First-principles data

HSE06 gives As substituting for Bi in La₃CoBi [#140] (on 1 of 6 sublattice sites) a substitution energy E_sub of 0.02 eV.

PET-OMat-S (machine-learned potential) predicts that Ge substituting for Sb (next to 3 S and 3 Te) in Sb₂S₂Te [#160] (on 1 of 14 sublattice sites) (remark: doubtful: it includes the strain energy of another functional's geometry) has a substitution energy E_sub of -0.25 eV.

BEEF-vdW predicts that Bi substituting for Sb in Hf₁₀VSnSb₄ [#5] (on 1 of 8 sublattice sites) has a substitution energy E_sub of 1.04 eV.

HSE06 predicts that Li substituting for Zn (site 1 of 4) in Cd₃HgZn₄S₈ [#6] (on 1 of 8 sublattice sites) (remark: doubtful: it includes the strain energy of another functional's geometry) has a substitution energy E_sub of 0.93 eV.

LDA gives Sb substituting for As in InB2P2As [P3m1] (1 in 4) (remark: doubtful: it includes the strain energy of another functional's geometry) a substitution energy E_sub of 0.79 eV.

PBEsol predicts that Si substituting for C in vanadium aluminium carbide MAX phase (on 1 of 8 sublattice sites) has a substitution energy E_sub of 4.09 eV.

PBEsol+D3 predicts that Sn substituting for Ge in clinopyroxene magnesium metagermanate [#15] (on 1 of 8 sublattice sites) (remark: doubtful: it includes the strain energy of another functional's geometry) has a substitution energy E_sub of 1.11 eV.

HSE06 gives K substituting for Sr (3-fold site) in Sr2Ag [C2/m] (1 in 24) a substitution energy E_sub of 0.55 eV.

PET-OMAD-S (machine-learned potential) predicts that Ag substituting for Ir (site 2 of 3) in La2Ir4NiGe3 [P-4m2] (1 in 12) has a substitution energy E_sub of 1.23 eV.

HSE06 gives Pd substituting for Cu (site 3 of 3) in Sr₂Cu₄AlGe₃ [#21] (on 1 of 12 sublattice sites) a substitution energy E_sub of -1.37 eV.

PET-OMat-S (machine-learned potential) gives Sn substituting for Al (site 3 of 3) in NbIr₄Al₅ [#123] (on 1 of 20 sublattice sites) a substitution energy E_sub of 2.94 eV.

HSE06 predicts that Zr substituting for Cr in C15 TaCr₂ (on 1 of 16 sublattice sites) (remark: doubtful: it includes the strain energy of another functional's geometry) has a substitution energy E_sub of 0.65 eV.

r²SCAN predicts that P substituting for S in dititanium trisulfide [#148] (on 1 of 18 sublattice sites) has a substitution energy E_sub of 1.41 eV.

r²SCAN gives Cd substituting for Pd in SrPdIn [Pnma] (1 in 8) a substitution energy E_sub of 0.87 eV.

r²SCAN gives S substituting for O (site 3 of 3) in Y₂V₂O₇ [#12] (on 1 of 21 sublattice sites) (remark: doubtful: the cells may differ in a second way, such as a distortion that only some of them made, so their differences needn't come from the stated change) a substitution energy E_sub of 3.10 eV.

r²SCAN gives Ag substituting for Zn in Sc₄Pd₂NiZn [#166] (on 1 of 4 sublattice sites) a substitution energy E_sub of 0.26 eV.

r2SCAN-L gives Ta substituting for W (next to 6 Mo and 2 W) in W₂Mo [#12] (on 1 of 16 sublattice sites) (remark: doubtful: it includes the strain energy of another functional's geometry) a substitution energy E_sub of -0.54 eV.

SevenNet-0 (machine-learned potential) gives Sb substituting for Se in NaSe [P63/mmc] (1 in 16) a substitution energy E_sub of 1.00 eV.

MACE-MPA-0 (machine-learned potential) gives substitutional W in metallic silver (on 1 of 27 sublattice sites) a substitution energy E_sub of 3.43 eV.

r2SCAN+SOC gives Cd substituting for Ag (next to 8 Ag, 2 Al and 2 In) in Ag6InAl [P4/mmm] (1 in 24) (remark: doubtful: it includes the strain energy of another functional's geometry) a substitution energy E_sub of 0.04 eV.

LDA gives Hg substituting for Cd in Cd2Zn3O5 [R-3m] (1 in 8) (remark: doubtful: it includes the strain energy of another functional's geometry) a substitution energy E_sub of 1.68 eV.

r²SCAN predicts that Au substituting for Pt in MnPt2Ag [P2/m] (1 in 16) has a substitution energy E_sub of 0.25 eV.

SevenNet-l3i5 (machine-learned potential) predicts that S substituting for Te in ordered ScTe₀.₅Se₀.₅ [#160] (on 1 of 7 sublattice sites) has a substitution energy E_sub of -0.99 eV.

LDA predicts that Ge substituting for Ga (next to 4 Sb) in InGa₃P₂Sb₂ [#115] (on 1 of 12 sublattice sites) (remark: doubtful: it includes the strain energy of another functional's geometry) has a substitution energy E_sub of 0.97 eV.

WC gives Cd substituting for In (site 1 of 2) in InBP₂ [#156] (on 1 of 8 sublattice sites) (remark: doubtful: it includes the strain energy of another functional's geometry) a substitution energy E_sub of -0.16 eV.

PBEsol gives C substituting for S (site 8 of 8) in ZnS [P3m1] (1 in 24) a substitution energy E_sub of 6.07 eV.

r2SCAN-L gives B substituting for Te (site 2 of 2) in mitrofanovite Pt₃Te₄ (on 1 of 16 sublattice sites) a substitution energy E_sub of 1.75 eV.

r2SCAN+SOC gives Ga substituting for Ge in Y₅Ge₃ [#193] (on 1 of 12 sublattice sites) a substitution energy E_sub of 0.80 eV.

r²SCAN gives S substituting for Se (next to 3 Ca and 3 La) in Ca₂LaSe₃ [#164] (on 1 of 12 sublattice sites) a substitution energy E_sub of -0.25 eV.

r²SCAN gives Ti substituting for Zr (next to 2 Nb and 6 Rh) in Zr₆NbRh₅ [#12] (on 1 of 12 sublattice sites) a substitution energy E_sub of 0.08 eV.

PBEsol predicts that Ti substituting for Nb in caesium hexachloroniobate(V) [#166] (on 1 of 4 sublattice sites) has a substitution energy E_sub of 0.68 eV.

HSE06 gives Ta substituting for Ca in SrCaGaSi [Amm2] (1 in 7) a substitution energy E_sub of 2.83 eV.